Simulation summary

crystal & case & theory & remark & result \\
\hline
the transition state of the gas-phase protolysis Sc(Me-amd)3 + N2H4 → Sc(Me-amd)2(NH2NH) + HMe-amd & singlet path; HMe-amd: N,N'-dimethylacetamidine, Me-amd: N,N'-dimethylacetamidinate & ωB97X-D3(BJ) & - & breaking Sc–N bond length 2.24 angstrom; bond order (Mayer) of the Sc–N bond undergoing cleavage 0.47; breaking H–N bond length 1.27 angstrom; bond order (Mayer) of the H–N bond undergoing cleavage 0.56; Sc-N distance (forming bond) 2.19 angstrom; Sc–N Mayer bond order (forming bond) 0.81 \\
Si₃H₈* → SiH₃SiH₂* + SiH₃* on Si-terminated Mo₃Si(110) with 8.9 preadsorbed Si atoms/nm² & lateral cell area: 1.35 nm² & r2SCAN+rVV10//rev-vdW-DF2 & the same calculation in rev-vdW-DF2 missed its lab check on clean surfaces' barriers; it binds differently on the clean surface & coverage-induced shift of the transition-state energy from its clean-surface value, both relative to the gas phase 1.95 eV \\